First-principles data

[DFT-PBE] CoCuTe4 (space group P21/c, no. 14), (001) face, d_slab = 6.3 Å: density of states within about 0.2 eV of the Fermi energy = 0.601 states/eV per atom
[DFT-PBEsol] Ag2PdSn (space group Pmn21, no. 31), (100) face, d_slab = 7.0 Å (remark: doubtful): density of states within about 0.2 eV of the Fermi energy = 0.475 states/eV per atom
[WC] hcp Co, (0001) face, d_slab = 14.1 Å: density of states within about 0.2 eV of the Fermi energy = 0.910 states/eV per atom, spin polarisation in the vicinity of the Fermi level = -64.67 %, highest spin moment of any atom = 1.746 μ_B
[DFT-PBEsol] TaN (space group P63/mmc, no. 194): density of states within about 0.2 eV of the Fermi energy = 0.260 states/eV per atom
[DFT-PBE] Hf3WO8 (space group Cmmm), (100) surface, 6.8 Å film: density of states within about 0.2 eV of the Fermi energy = 0.382 states/eV per atom
[DFT-PBEsol] Fe2InSb (space group P21, no. 4): density of states within about 0.2 eV of the Fermi energy = 1.070 states/eV per atom, spin polarisation in the vicinity of the Fermi level = -55.09 %, highest spin moment of any atom = 1.802 μ_B
[rSCAN] Mg3Au (space group P63/mmc, no. 194): density of states within about 0.2 eV of the Fermi energy = 0.291 states/eV per atom
[DFT-PBEsol] HgIn2, thin (100)-oriented layer, around 9 angstroms thick, outermost mercury swapped out for silver (remark: doubtful): density of states within about 0.2 eV of the Fermi energy = 0.447 states/eV per atom
[DFT-r2SCAN] Ag2CuSn (space group P21/m, no. 11), (010) face, d_slab = 6.9 Å (remark: doubtful): density of states within about 0.2 eV of the Fermi energy = 0.317 states/eV per atom
[DFT-PBEsol] PtNiSi2 (space group Pmn21, no. 31), (100) face, d_slab = 3.5 Å: density of states within about 0.2 eV of the Fermi energy = 0.654 states/eV per atom
[DFT-r2SCAN] Cu2ZnPbS4 (space group I-4), (100) surface, 13.9 Å film: density of states within about 0.2 eV of the Fermi energy = 0.634 states/eV per atom
[r²SCAN+SOC] alpha-Sn (space group Fd-3m, no. 227) (remark: doubtful): density of states within about 0.2 eV of the Fermi energy = 0.054 states/eV per atom
[DFT-PBE] ThCr2Si2-type BaPd2As2 (space group I4/mmm, no. 139), (100) face, d_slab = 9.0 Å: density of states within about 0.2 eV of the Fermi energy = 0.462 states/eV per atom
[DFT-PBEsol] CoNiSi4 (space group I41/amd, no. 141), (110) face, d_slab = 7.5 Å: density of states within about 0.2 eV of the Fermi energy = 0.417 states/eV per atom
[DFT (LDA)] PdS2 (space group Pbca), (100) surface, 8.3 Å film: density of states within about 0.2 eV of the Fermi energy = 0.278 states/eV per atom
[DFT (LDA)] KHg2 (space group Imma, no. 74), (110) face, d_slab = 6.5 Å (remark: doubtful): density of states within about 0.2 eV of the Fermi energy = 0.539 states/eV per atom
[DFT-PBE] Ti3NbAl2C2 (space group P3m1, no. 156), (11-20) face, d_slab = 7.7 Å: density of states within about 0.2 eV of the Fermi energy = 0.709 states/eV per atom
[DFT-PBE] rutile VO2 (space group P42/mnm), (100) surface, 9.1 Å film: density of states within about 0.2 eV of the Fermi energy = 0.650 states/eV per atom
[DFT-PBEsol] AuAg3 (space group P63/mmc, no. 194), (0001) face, d_slab = 9.4 Å (remark: doubtful): density of states within about 0.2 eV of the Fermi energy = 0.195 states/eV per atom
[rVV10] TiS2 (space group P63/mmc) (remark: doubtful): density of states within about 0.2 eV of the Fermi energy = 0.289 states/eV per atom
[DFT-PBEsol] TiGeSi (space group Fdd2), (010) surface, 6.5 Å film: density of states within about 0.2 eV of the Fermi energy = 0.991 states/eV per atom
[DFT-PBEsol] TiMnSi2 (space group Pmn21, no. 31), (100) face, d_slab = 3.8 Å: density of states within about 0.2 eV of the Fermi energy = 1.017 states/eV per atom, spin polarisation in the vicinity of the Fermi level = 4.61 %, highest spin moment of any atom = 2.015 μ_B
[rSCAN] Al, (111) face, d_slab = 9.2 Å: density of states within about 0.2 eV of the Fermi energy = 0.435 states/eV per atom
[PW91] rutile-type OsO2: density of states within about 0.2 eV of the Fermi energy = 0.494 states/eV per atom
[DFT-PBE] HfTiGeSi3 (space group C2, no. 5), (100) face, d_slab = 8.6 Å: density of states within about 0.2 eV of the Fermi energy = 0.459 states/eV per atom
[DFT-PBE] AgAuCd2Sb2 (space group R3m), (11-20) surface, 9.4 Å film: density of states within about 0.2 eV of the Fermi energy = 0.346 states/eV per atom
[DFT-r2SCAN] BiVP2Br2 (space group Pm, no. 6), two-dimensional (2D) nanosheet, thickness 1 layer (remark: doubtful): density of states within about 0.2 eV of the Fermi energy = 0.300 states/eV per atom, spin polarisation in the vicinity of the Fermi level = 52.13 %
[DFT-PBEsol] TaSiAs (space group P4/nmm, no. 129), (100) face, d_slab = 7.0 Å: density of states within about 0.2 eV of the Fermi energy = 0.636 states/eV per atom
[DFT-r2SCAN] TiTaAlC (space group P63mc, no. 186): density of states within about 0.2 eV of the Fermi energy = 0.325 states/eV per atom
[DFT-r2SCAN] TiSi (space group Cmmm, no. 65), (010) face, d_slab = 6.3 Å: density of states within about 0.2 eV of the Fermi energy = 0.693 states/eV per atom
[WC] Au, (111) face, d_slab = 7.2 Å: density of states within about 0.2 eV of the Fermi energy = 0.331 states/eV per atom
[DFT-r2SCAN] KNi2Se2 (space group I4/mmm, no. 139), (100) face, d_slab = 3.9 Å: density of states within about 0.2 eV of the Fermi energy = 0.761 states/eV per atom